DFT results

With PET-MAD-S 1.6 (machine-learned potential), we obtain for InAuPtSn (space group P3m1, #156) a K0 of 89 GPa.
Calculations on Hf2CO (space group R3m, #160) with SevenNet-0 (machine-learned potential) (remark: doubtful: it relaxed to a cell whose proportions differ from the given one's by over 8%) yield a K0 of 173 GPa.
With DFT (PBEsol), we obtain for sphalerite zinc selenide ((001) biaxial strain, ε = +2.25%) a K0 of 61 GPa. Experiment gives unstrained ZnSe (cubic, F-43m) a bulk modulus of 59.5 GPa (single crystal, 298 K, from single-crystal elastic constants at constant E).
Calculations on chalcopyrite lithium gallium telluride with DFT (PBEsol) yield a K0 of 29 GPa.
With DFT (PBEsol), we obtain for BaAlGeH (space group P3m1) (-2% biaxial strain in the (0001) plane) a K0 of 58 GPa.
With PET-OMat-S (machine-learned potential), we obtain for W5Nb3 (space group R32, #155) a K0 of 231 GPa.
With PET-OMAD-S (machine-learned potential), we obtain for ordered Hf0.5Ti0.5N (space group P4/mmm, #123) a K0 of 275 GPa.
With DFT (PBEsol), we obtain for CaNi2Ge2 (space group I4/mmm, #139) a K0 of 99 GPa.
Calculations on TaMo2N3 (space group P-62m) with DFT (PBEsol) yield a K0 of 370 GPa.
Calculations on Ag2CuSn (space group I-4m2, #119) with PET-MAD-S 1.6 (machine-learned potential) (remark: doubtful: it relaxed to a cell whose proportions differ from the given one's by over 8%) yield a K0 of 92 GPa.
Calculations on WCo2Ag (space group P4/mmm) with DFT (PBEsol) yield a K0 of 252 GPa.
With PET-OMAD-S (machine-learned potential), we obtain for TiCu (space group Pnma, #62) a K0 of 130 GPa.
With DFT (PBEsol), we obtain for BeZnS2 (space group P-4m2, #115) a K0 of 88 GPa.
Calculations on ScCu2Si2 (space group I4/mmm, #139) with DFT (PBEsol) yield a K0 of 134 GPa.
With SevenNet-l3i5 (machine-learned potential), we obtain for CuRu3 (space group P4/mmm) a K0 of 291 GPa.
Calculations on TiMoN2 (space group P63/mmc) with DFT (PBEsol) yield a K0 of 332 GPa.